Calculated properties

WC gives Zn2SeS (P-4m2) (remark: doubtful: it includes the strain energy of another functional's geometry) an enthalpy of mixing ΔH_mix from the F-43m end members ZnS and ZnSe of 9.815 meV atom⁻¹.